Simulation summary

r2SCAN+rVV10 run on Ge–As–Se glass (36 at.% Ge, 29 at.% As and 35 at.% Se) (remark: a learned potential made the glass) finished: density = 4.768 g/cm³, Young's modulus = 31.2 GPa, mean coordination = 3.01, mean bond length = 2.458 Å, formation energy = -0.0485 eV/atom
r2SCAN+rVV10 run on Ta0.68Zr0.22Sc0.1Ox glass (remark: a learned potential made the glass) finished: density = 6.977 g/cm³, Young's modulus = 100 GPa, mean coordination of the cations = 5.86, mean bond length = 2.018 Å, formation energy = -3.21 eV/atom
r2SCAN+rVV10 run on amorphous Ge29Sb23In7Te41 (remark: a learned potential made the glass) finished: density = 5.748 g/cm³, Young's modulus = 31.2 GPa, mean coordination = 3.11, mean bond length = 2.767 Å, formation energy = 0.0181 eV/atom
r2SCAN+rVV10 run on Hf0.36Al0.32La0.32Ox glass (remark: a learned potential made the glass) finished: density = 6.581 g/cm³, Young's modulus = 105 GPa, mean coordination of the cations = 5.83, mean bond length = 2.174 Å, formation energy = -3.60 eV/atom
a learned potential run on amorphous Si54Mg46 oxide finished: density = 2.578 g/cm³, number density = 77.36 atoms/nm³, mean coordination of the cations = 4.332
r2SCAN+rVV10 run on amorphous As37Ge29Se28S6 (remark: a learned potential made the glass) finished: density = 4.564 g/cm³, Young's modulus = 29.1 GPa, mean coordination = 2.93, mean bond length = 2.438 Å, formation energy = -0.0439 eV/atom
r2SCAN+rVV10 run on Nb0.27Te0.73Ox glass (remark: a learned potential made the glass) finished: density = 5.319 g/cm³, Young's modulus = 56.0 GPa, mean coordination of the cations = 4.47, mean bond length = 1.964 Å, formation energy = -1.62 eV/atom
r²SCAN run on non-crystalline Ni–Pt–Cu–P (53 at.% Ni, 29 at.% Pt, 9 at.% Cu and 9 at.% P) (remark: a learned potential made the glass) finished: density = 12.90 g/cm³, mean coordination = 11.8, mean bond length = 2.563 Å
r2SCAN+rVV10 run on zinc tin indium oxide glass (Zn0.63Sn0.26In0.11O1.315) (remark: a learned potential made the glass) finished: density = 6.099 g/cm³, Young's modulus = 105 GPa, mean coordination of the cations = 4.84, mean bond length = 2.038 Å, formation energy = -1.65 eV/atom
r2SCAN+rVV10 run on amorphous In45Sn30Ga15Al10 oxide (remark: a learned potential made the glass) finished: density = 6.301 g/cm³, Young's modulus = 118 GPa, mean coordination of the cations = 5.50, mean bond length = 2.070 Å, formation energy = -1.93 eV/atom
r2SCAN+rVV10 run on amorphous Sb40Ge6Te54 (remark: a learned potential made the glass) finished: density = 5.781 g/cm³, Young's modulus = 19.8 GPa, mean coordination = 2.68, mean bond length = 2.856 Å, formation energy = 0.0225 eV/atom
r2SCAN+rVV10 run on antimony-sulfur glass (50 at.% Sb and 50 at.% S) (remark: a learned potential made the glass) finished: density = 4.469 g/cm³, Young's modulus = 21.6 GPa, mean coordination = 2.57, mean bond length = 2.577 Å, formation energy = -0.143 eV/atom
r2SCAN+rVV10 run on Ta0.44Si0.29Al0.21Ti0.06Ox glass (remark: a learned potential made the glass) finished: density = 4.961 g/cm³, Young's modulus = 75.6 GPa, mean coordination of the cations = 4.74, mean bond length = 1.827 Å, formation energy = -3.03 eV/atom
r2SCAN+rVV10 run on amorphous Ca42Si33Al25 oxide (remark: a learned potential made the glass) finished: density = 2.819 g/cm³, Young's modulus = 80.9 GPa, mean coordination of the cations = 4.89, mean bond length = 2.049 Å, formation energy = -3.25 eV/atom
r2SCAN+rVV10 run on Ge–Sb–S glass (5 at.% Ge, 58 at.% Sb and 37 at.% S) (remark: a learned potential made the glass) finished: density = 4.918 g/cm³, Young's modulus = 25.5 GPa, mean coordination = 2.77, mean bond length = 2.655 Å, formation energy = -0.0615 eV/atom
r2SCAN+rVV10 run on Si-Zr-O-N glass (cation ratio Si:Zr = 83:17, N/(N+O) = 0.83) (remark: a learned potential made the glass) finished: density = 3.473 g/cm³, Young's modulus = 203 GPa, mean coordination of the cations = 4.30, mean bond length = 1.831 Å, formation energy = -1.46 eV/atom